According to r2SCAN meta-GGA, an oxygen vacancy defect (Vac_{O}) in HfO₄Zr (space group No. 7) (alloy with ordered site occupancies, energetically preferred defect structure taken separately for each charge) (remark: not checked against measurements) has an algebraically smallest eigenvalue of P_ij, the elastic dipole tensor, in the 0 charge state (positive if the crystal expands) of -4.5 eV, a second-largest principal component of the elastic dipole tensor for charge state 0 (positive if the defect expands the lattice) of -2.7 eV and a highest principal component of the elastic dipole tensor, P_max (charge state 0, positive for expansion of the host) of -0.7 eV.
According to r2SCAN meta-GGA, N on O's site next to N on O's site in hexagonal La2O3 (space group P-3m1) (in its lowest form at each charge) (remark: the pair may not be bound; not checked against measurements) has a min eig(P_ij), elastic dipole tensor, q = -2, E_F − E_VBM = 0 (positive for expansion) of 1.7 eV, an elastic dipole P_mid (intermediate eigenvalue, positive for outward expansion of the crystal), charge -2, E_F = VBM of 10.4 eV and a highest elastic dipole principal value for the defect with charge -2, Fermi level at the top of the valence band (expansion positive) of 10.7 eV.
At the HSE06 hybrid DFT level, an yttrium-for-tin substitution (Y_{Sn}) in rutile O₂Sn (most stable configuration of each charge state) (remark: not checked against measurements) shows a min eig(P_ij), elastic dipole tensor, q = -1, E_F − E_VBM = 0 (positive for expansion) of 8.8 eV, an elastic dipole P_mid (intermediate eigenvalue, positive for outward expansion of the crystal), charge -1, E_F = VBM of 16.1 eV and a highest elastic dipole principal value for the defect with charge -1, Fermi level at the top of the valence band (expansion positive) of 16.2 eV.
According to HSE06 hybrid DFT, a substitutional yttrium atom (Y_{C}) in C (space group No. 227) (most stable configuration of each charge state) (remark: the spin is unsure) has a min eig(P_ij), elastic dipole tensor, q = +1, E_F − E_VBM = 0 (positive for expansion) of 34.4 eV, an elastic dipole P_mid (intermediate eigenvalue, positive for outward expansion of the crystal), charge +1, E_F = VBM of 48.0 eV and a highest elastic dipole principal value for the defect with charge +1, Fermi level at the top of the valence band (expansion positive) of 64.0 eV.
According to r2SCAN meta-GGA, interstitial tantalum (Taᵢ) in diamond cubic Si (space group No. 227) (most stable configuration of each charge state) has an algebraically smallest eigenvalue of P_ij, the elastic dipole tensor, in the 0 charge state (positive if the crystal expands) of 3.4 eV, a second-largest principal component of the elastic dipole tensor for charge state 0 (positive if the defect expands the lattice) of 3.4 eV and a highest principal component of the elastic dipole tensor, P_max (charge state 0, positive for expansion of the host) of 4.6 eV.
According to HSE06 hybrid DFT, interstitial chlorine (Clᵢ) in cubic BN (at the energy minimum of the migration path) (remark: not checked against measurements) has a min eig(P_ij), elastic dipole tensor, q = +1, E_F − E_VBM = 0 (positive for expansion) of 38.1 eV, an elastic dipole P_mid (intermediate eigenvalue, positive for outward expansion of the crystal), charge +1, E_F = VBM of 39.6 eV and a highest elastic dipole principal value for the defect with charge +1, Fermi level at the top of the valence band (expansion positive) of 72.6 eV.
According to r2SCAN meta-GGA, a cobalt-for-germanium substitution (Co_{Ge}) in argutite (GeO₂) (most stable configuration of each charge state) (remark: not checked against measurements) has a min eig(P_ij), elastic dipole tensor, q = -1, E_F − E_VBM = 0 (positive for expansion) of -1.3 eV, an elastic dipole P_mid (intermediate eigenvalue, positive for outward expansion of the crystal), charge -1, E_F = VBM of 0.9 eV and a highest elastic dipole principal value for the defect with charge -1, Fermi level at the top of the valence band (expansion positive) of 2.1 eV.
According to r2SCAN meta-GGA, Bi on Hf's site in monoclinic HfO2 (space group P21/c) (in its lowest form at each charge) (remark: not checked against measurements) has a min eig(P_ij), elastic dipole tensor, q = +1, E_F − E_VBM = 0 (positive for expansion) of 0.9 eV, an elastic dipole P_mid (intermediate eigenvalue, positive for outward expansion of the crystal), charge +1, E_F = VBM of 6.1 eV and a highest elastic dipole principal value for the defect with charge +1, Fermi level at the top of the valence band (expansion positive) of 7.0 eV.
At the HSE06 hybrid DFT level, interstitial germanium (Geᵢ) in θ-Al₂O₃ (at the energy minimum of the migration path) (remark: not checked against measurements) shows an algebraically smallest eigenvalue of P_ij, the elastic dipole tensor, in the 0 charge state (positive if the crystal expands) of 11.6 eV, a second-largest principal component of the elastic dipole tensor for charge state 0 (positive if the defect expands the lattice) of 25.5 eV and a highest principal component of the elastic dipole tensor, P_max (charge state 0, positive for expansion of the host) of 48.0 eV.
At the RPBE level, a silicon-for-nitrogen substitution (Si_{N}) in WC-type NTa (remark: not checked against measurements) shows a lowest principal value of the force dipole tensor (positive when it dilates the crystal) of 24.9 eV, a middle principal value of the elastic dipole tensor P_ij (positive = expands the crystal) of 24.9 eV and an elastic dipole tensor, max. principal value (> 0 for expansion) of 27.0 eV.
At the HSE06 hybrid DFT level, an aluminum–oxygen defect pair (Al_{Si}–Oᵢ) in beta-N₄Si₃ (most stable configuration of each charge state) (remark: the supercell may bias an open shell's anisotropy; not checked against measurements) shows an algebraically smallest eigenvalue of P_ij, the elastic dipole tensor, in the 0 charge state (positive if the crystal expands) of 9.2 eV, a second-largest principal component of the elastic dipole tensor for charge state 0 (positive if the defect expands the lattice) of 10.5 eV and a highest principal component of the elastic dipole tensor, P_max (charge state 0, positive for expansion of the host) of 13.9 eV.
At the HSE06 hybrid DFT level, interstitial nickel (Niᵢ) in 4H-CSi (at the energy minimum of the migration path) (remark: not checked against measurements) shows an algebraically smallest eigenvalue of P_ij, the elastic dipole tensor, in the 0 charge state (positive if the crystal expands) of 12.1 eV, a second-largest principal component of the elastic dipole tensor for charge state 0 (positive if the defect expands the lattice) of 12.2 eV and a highest principal component of the elastic dipole tensor, P_max (charge state 0, positive for expansion of the host) of 12.2 eV.
At the DD-r2SCAN level, a gallium antisite on the nitrogen site (Ga_{N}) in wurtzite GaN (most stable configuration of each charge state) (remark: not checked against measurements) shows a min eig(P_ij), elastic dipole tensor, q = -1, E_F − E_VBM = 0 (positive for expansion) of 18.3 eV, an elastic dipole P_mid (intermediate eigenvalue, positive for outward expansion of the crystal), charge -1, E_F = VBM of 26.5 eV and a highest elastic dipole principal value for the defect with charge -1, Fermi level at the top of the valence band (expansion positive) of 31.3 eV.
At the r2SCAN meta-GGA level, a germanium–vacancy defect pair (Ge_{Ga}–Vac_{Ga}) in monoclinic Ga₂O₃ (at the energy minimum of the migration path) (remark: not checked against measurements) shows a min eig(P_ij), elastic dipole tensor, q = -2, E_F − E_VBM = 0 (positive for expansion) of -13.2 eV, an elastic dipole P_mid (intermediate eigenvalue, positive for outward expansion of the crystal), charge -2, E_F = VBM of 3.4 eV and a highest elastic dipole principal value for the defect with charge -2, Fermi level at the top of the valence band (expansion positive) of 7.2 eV.
According to HSE06 hybrid DFT, a boron–nitrogen defect pair (B_{Mg}–N_{O}) in MgO (space group No. 225) (most stable configuration of each charge state) (remark: not checked against measurements) has a min eig(P_ij), elastic dipole tensor, q = -2, E_F − E_VBM = 0 (positive for expansion) of 10.4 eV, an elastic dipole P_mid (intermediate eigenvalue, positive for outward expansion of the crystal), charge -2, E_F = VBM of 19.5 eV and a highest elastic dipole principal value for the defect with charge -2, Fermi level at the top of the valence band (expansion positive) of 19.5 eV.
According to r2SCAN meta-GGA, interstitial copper (Cuᵢ) in wurtzite OZn (at the energy minimum of the migration path) (remark: a rival form or path lies close; not checked against measurements) has a min eig(P_ij), elastic dipole tensor, q = +1, E_F − E_VBM = 0 (positive for expansion) of 13.4 eV, an elastic dipole P_mid (intermediate eigenvalue, positive for outward expansion of the crystal), charge +1, E_F = VBM of 14.3 eV and a highest elastic dipole principal value for the defect with charge +1, Fermi level at the top of the valence band (expansion positive) of 17.8 eV.
At the r2SCAN meta-GGA level, a nitrogen-for-oxygen substitution (N_{O}) in alpha-quartz O₂Si (most stable configuration of each charge state) (remark: not checked against measurements) shows a min eig(P_ij), elastic dipole tensor, q = -1, E_F − E_VBM = 0 (positive for expansion) of -1.1 eV, an elastic dipole P_mid (intermediate eigenvalue, positive for outward expansion of the crystal), charge -1, E_F = VBM of 0.6 eV and a highest elastic dipole principal value for the defect with charge -1, Fermi level at the top of the valence band (expansion positive) of 3.4 eV.
At the r2SCAN meta-GGA level, a vanadium-for-aluminum substitution in C16 Al₂Cu (remark: not checked against measurements) shows a lowest principal value of the force dipole tensor (positive when it dilates the crystal) of -2.0 eV, a middle principal value of the elastic dipole tensor P_ij (positive = expands the crystal) of -0.6 eV and an elastic dipole tensor, max. principal value (> 0 for expansion) of 0.0 eV.
At the HSE06 hybrid DFT level, an oxygen divacancy (Vac_{O}–Vac_{O}) in wurtzite BeO (most stable configuration of each charge state) (remark: not checked against measurements) shows a min eig(P_ij), elastic dipole tensor, q = +2, E_F − E_VBM = 0 (positive for expansion) of 0.8 eV, an elastic dipole P_mid (intermediate eigenvalue, positive for outward expansion of the crystal), charge +2, E_F = VBM of 2.0 eV and a highest elastic dipole principal value for the defect with charge +2, Fermi level at the top of the valence band (expansion positive) of 11.4 eV.
According to HSE06 hybrid DFT, an oxygen vacancy defect (Vac_{O}) in GaInO₄Zn (space group No. 10) (ordered cation sublattice, most stable configuration taken separately for each charge state) (remark: not checked against measurements) has a min eig(P_ij), elastic dipole tensor, q = +2, E_F − E_VBM = 0 (positive for expansion) of 0.8 eV, an elastic dipole P_mid (intermediate eigenvalue, positive for outward expansion of the crystal), charge +2, E_F = VBM of 6.6 eV and a highest elastic dipole principal value for the defect with charge +2, Fermi level at the top of the valence band (expansion positive) of 14.9 eV.
According to DD-r2SCAN, a cobalt-for-gallium substitution (Co_{Ga}) in cubic GaP (most stable configuration of each charge state) (remark: not checked against measurements) has an algebraically smallest eigenvalue of P_ij, the elastic dipole tensor, in the 0 charge state (positive if the crystal expands) of -6.7 eV, a second-largest principal component of the elastic dipole tensor for charge state 0 (positive if the defect expands the lattice) of -0.1 eV and a highest principal component of the elastic dipole tensor, P_max (charge state 0, positive for expansion of the host) of -0.1 eV.
At the r2SCAN meta-GGA level, a tantalum–vacancy defect pair (Ta_{Zr}–Vac_{Zr}) in rock-salt NZr (at the energy minimum of the migration path) (remark: a rival form or path lies close; not checked against measurements) shows a lowest principal value of the force dipole tensor (positive when it dilates the crystal) of -10.6 eV, a middle principal value of the elastic dipole tensor P_ij (positive = expands the crystal) of -10.6 eV and an elastic dipole tensor, max. principal value (> 0 for expansion) of -10.1 eV.
According to HSE06 hybrid DFT, an aluminum–hydrogen defect pair (Al_{In}–Hᵢ) in bixbyite In₂O₃ (most stable configuration of each charge state) (remark: not checked against measurements) has a min eig(P_ij), elastic dipole tensor, q = +1, E_F − E_VBM = 0 (positive for expansion) of -10.5 eV, an elastic dipole P_mid (intermediate eigenvalue, positive for outward expansion of the crystal), charge +1, E_F = VBM of -8.9 eV and a highest elastic dipole principal value for the defect with charge +1, Fermi level at the top of the valence band (expansion positive) of -6.4 eV.
According to DD-r2SCAN, a manganese-for-silicon substitution (Mn_{Si}) in zinc-blende GeSi (alloy with ordered site occupancies, energetically preferred defect structure taken separately for each charge) (remark: not checked against measurements) has a min eig(P_ij), elastic dipole tensor, q = -1, E_F − E_VBM = 0 (positive for expansion) of -1.3 eV, an elastic dipole P_mid (intermediate eigenvalue, positive for outward expansion of the crystal), charge -1, E_F = VBM of 5.4 eV and a highest elastic dipole principal value for the defect with charge -1, Fermi level at the top of the valence band (expansion positive) of 5.4 eV.
According to r2SCAN meta-GGA, a molybdenum antisite on the silicon site (Mo_{Si}) in α-MoSi₂ (space group No. 139) (remark: not checked against measurements) has a lowest principal value of the force dipole tensor (positive when it dilates the crystal) of 9.1 eV, a middle principal value of the elastic dipole tensor P_ij (positive = expands the crystal) of 9.1 eV and an elastic dipole tensor, max. principal value (> 0 for expansion) of 10.9 eV.
According to r2SCAN meta-GGA, interstitial gallium (Gaᵢ) in baddeleyite (O₂Zr) (at the energy minimum of the migration path) (remark: a rival form or path lies close; not checked against measurements) has a min eig(P_ij), elastic dipole tensor, q = +1, E_F − E_VBM = 0 (positive for expansion) of 7.9 eV, an elastic dipole P_mid (intermediate eigenvalue, positive for outward expansion of the crystal), charge +1, E_F = VBM of 16.1 eV and a highest elastic dipole principal value for the defect with charge +1, Fermi level at the top of the valence band (expansion positive) of 19.3 eV.
According to DFT (PBEsol), a rhodium-for-nickel substitution (Rh_{Ni}) in MnP-type NiSi (remark: not checked against measurements) has a lowest principal value of the force dipole tensor (positive when it dilates the crystal) of 4.2 eV, a middle principal value of the elastic dipole tensor P_ij (positive = expands the crystal) of 5.2 eV and an elastic dipole tensor, max. principal value (> 0 for expansion) of 6.3 eV.
At the HSE06 hybrid DFT level, interstitial Ag in CuAu-I ordered InGaAs2 (space group P-4m2) (an ordered alloy, in the lowest form on its migration path) (remark: a rival form or path lies close; not checked against measurements) shows a min eig(P_ij), elastic dipole tensor, q = +1, E_F − E_VBM = 0 (positive for expansion) of 4.0 eV, an elastic dipole P_mid (intermediate eigenvalue, positive for outward expansion of the crystal), charge +1, E_F = VBM of 7.6 eV and a highest elastic dipole principal value for the defect with charge +1, Fermi level at the top of the valence band (expansion positive) of 7.6 eV.
According to DD-r2SCAN, an aluminum-for-titanium substitution (Al_{Ti}) in anatase O₂Ti (most stable configuration of each charge state) (remark: not checked against measurements) has a min eig(P_ij), elastic dipole tensor, q = -1, E_F − E_VBM = 0 (positive for expansion) of -5.7 eV, an elastic dipole P_mid (intermediate eigenvalue, positive for outward expansion of the crystal), charge -1, E_F = VBM of -3.5 eV and a highest elastic dipole principal value for the defect with charge -1, Fermi level at the top of the valence band (expansion positive) of -3.5 eV.
According to HSE06 hybrid DFT, a nitrogen–vacancy defect pair (N_{As}–Vac_{As}) in zinc-blende AsGa (space group No. 216) (most stable configuration of each charge state) has a min eig(P_ij), elastic dipole tensor, q = +3, E_F − E_VBM = 0 (positive for expansion) of -4.6 eV, an elastic dipole P_mid (intermediate eigenvalue, positive for outward expansion of the crystal), charge +3, E_F = VBM of -3.3 eV and a highest elastic dipole principal value for the defect with charge +3, Fermi level at the top of the valence band (expansion positive) of 1.9 eV.
At the HSE06 hybrid DFT level, an oxygen vacancy defect (Vac_{O}) in cubic O₃Sc₂ (space group No. 206) (most stable configuration of each charge state) (remark: not checked against measurements) shows a min eig(P_ij), elastic dipole tensor, q = +2, E_F − E_VBM = 0 (positive for expansion) of 1.0 eV, an elastic dipole P_mid (intermediate eigenvalue, positive for outward expansion of the crystal), charge +2, E_F = VBM of 3.5 eV and a highest elastic dipole principal value for the defect with charge +2, Fermi level at the top of the valence band (expansion positive) of 6.1 eV.